DFT results

Within r2SCAN meta-GGA, a (101̄0)-oriented surface of Fe₂Si (P3̄m1) (terminated by FeSi over 2 Fe) is found to have a direction-averaged surface stress (tensile positive) of 1.8 N/m.
A (101)-oriented surface of CoSc₂ (I4/mcm) (terminated by Sc over Co) was studied in r2SCAN meta-GGA, where its direction-averaged surface stress (tensile positive) equals 1.4 N/m.
Within r2SCAN meta-GGA, a (001)-oriented surface of WHgO₄ (C2/c) (terminated by half a layer of Hg over 2 O) is found to have a direction-averaged surface stress (tensile positive) of 0.3 N/m.
Within r2SCAN meta-GGA, a (013)-oriented surface of Ga₄Sr₃ (Immm) (terminated by Sr over Ga) is found to have a direction-averaged surface stress (tensile positive) of 0.5 N/m.
Within r2SCAN meta-GGA, a (010)-oriented surface of double perovskite ReLa₂LiO₆ (terminated by O over O) is found to have a direction-averaged surface stress (tensile positive) of -0.5 N/m.
A (101)-oriented surface of Ru₂GdP₂ (I4/mmm) (terminated by P over Ru) was studied in r2SCAN meta-GGA, where its direction-averaged surface stress (tensile positive) equals 1.3 N/m.
A (100)-oriented surface of AlPd₂Ca₂ (C2/c) (terminated by Ca over Pd) was studied in r2SCAN meta-GGA, where its direction-averaged surface stress (tensile positive) equals 1.2 N/m.
The (001) surface of Nb2Si (Pnma) (ending in Nb over Si) was studied in r2SCAN meta-GGA, where its direction-averaged surface stress (tensile positive) equals 0.5 N/m.
Within r2SCAN meta-GGA, the (0001) surface of Sn4P3 (R-3m) (ending in Sn over P) is found to have a direction-averaged surface stress (tensile positive) of 1.5 N/m.
Within r2SCAN meta-GGA, a (101̄0)-oriented surface of TlMgCe (P6̄2m) (terminated by Ce over Tl) is found to have a direction-averaged surface stress (tensile positive) of 0.9 N/m.
Within r2SCAN meta-GGA, the (11-20) surface of Y2In (P63/mmc) (ending in Y2In over Y2In) is found to have a direction-averaged surface stress (tensile positive) of 1.3 N/m.
A (100)-oriented surface of TaScGe (P4/nmm) (terminated by TaScGe over TaScGe) was studied in r2SCAN meta-GGA, where its direction-averaged surface stress (tensile positive) equals 1.8 N/m.
A (101̄)-oriented surface of Sn₅MgTe₆ (C2/m) (terminated by Te over MgSn₅Te₄) was studied in r2SCAN+rVV10, where its direction-averaged surface stress (tensile positive) equals 0.0 N/m.
The (110) surface of Pt3Si (C2/m) (ending in Pt2Si over Pt) was studied in r2SCAN meta-GGA, where its direction-averaged surface stress (tensile positive) equals 3.9 N/m.
A (001)-oriented surface of SnFeCu₂Se₄ (I4̄2m) (terminated by half a layer of Cu over 2 Se) was studied in r2SCAN meta-GGA, where its direction-averaged surface stress (tensile positive) equals 0.1 N/m.
A (100)-oriented surface of WSb₂O₆ (P1̄) (terminated by Sb over O and O) was studied in r2SCAN meta-GGA, where its direction-averaged surface stress (tensile positive) equals 0.1 N/m.
Within r2SCAN+rVV10, the (100) surface of Tl2HfSe3 (P21/m) (ending in Tl over Se) is found to have a direction-averaged surface stress (tensile positive) of 0.3 N/m.
A (101)-oriented surface of Ag₄Sc (I4/m) (terminated by Ag over Ag and Sc) was studied in r2SCAN meta-GGA, where its direction-averaged surface stress (tensile positive) equals 0.8 N/m.
A (111)-oriented surface of L21 InMnNi₂ (terminated by half a layer of Mn over Ni) was studied in r2SCAN meta-GGA, where its direction-averaged surface stress (tensile positive) equals 0.2 N/m.
Within r2SCAN meta-GGA, a (100)-oriented surface of Mg₇La₄Ge₆ (C2/m) (terminated by La over Mg) is found to have a direction-averaged surface stress (tensile positive) of 1.1 N/m.
Within r2SCAN meta-GGA, a (110)-oriented surface of Ga₂Sc₆O (Fm3̄m) (terminated by half a layer of Sc over Sc₂Ga₂O) is found to have a direction-averaged surface stress (tensile positive) of 1.6 N/m.
The (100) surface of Rb2KBiF6 (Fm-3m) (ending in half a plane of Rb over F) was studied in r2SCAN meta-GGA, where its direction-averaged surface stress (tensile positive) equals -0.1 N/m.
Within r2SCAN meta-GGA, a (101)-oriented surface of tetragonal TiSrO₃ (terminated by half a layer of SrO₃ over Ti, SrO₃ and Ti) is found to have a direction-averaged surface stress (tensile positive) of -0.9 N/m.
Within r2SCAN meta-GGA, a (010)-oriented surface of Li₇Ge₂ (Cmmm) (terminated by Ge over Li) is found to have a direction-averaged surface stress (tensile positive) of -0.1 N/m.
The (10-11) surface of kagome Fe3Sn2 (R-3m) (ending in Sn over Fe) was studied in r2SCAN meta-GGA, where its direction-averaged surface stress (tensile positive) equals 2.1 N/m.
Within r2SCAN meta-GGA, the (110) surface of Dy3GaS6 (Cmc21) (ending in S over Dy) (remark: 4f levels left out) is found to have a direction-averaged surface stress (tensile positive) of 0.5 N/m.
Within r2SCAN meta-GGA, a (110)-oriented surface of Zn₃AuLa (Cmcm) (terminated by Zn over 2 Zn) is found to have a direction-averaged surface stress (tensile positive) of 0.9 N/m.
A (130)-oriented surface of Cr₂VC₂ (Cmcm) (terminated by V over C) was studied in r2SCAN meta-GGA, where its direction-averaged surface stress (tensile positive) equals 3.0 N/m.
Within r2SCAN meta-GGA, a (112̄0)-oriented surface of Zn₄SeS₃ (R3m) (terminated by Zn₄SeS₃ over Zn₄SeS₃) is found to have a direction-averaged surface stress (tensile positive) of 0.3 N/m.
The (010) surface of CaZn (Cmcm) (ending in Ca over Zn) was studied in r2SCAN meta-GGA, where its direction-averaged surface stress (tensile positive) equals 0.3 N/m.
Within r2SCAN meta-GGA, the (110) surface of V2MoFe (Fm-3m) (ending in V2MoFe over V2MoFe) is found to have a direction-averaged surface stress (tensile positive) of 1.5 N/m.
Within r2SCAN meta-GGA, the (0001) surface of Ni3Pd2 (R-3m) (ending in Pd over Ni) is found to have a direction-averaged surface stress (tensile positive) of 1.8 N/m.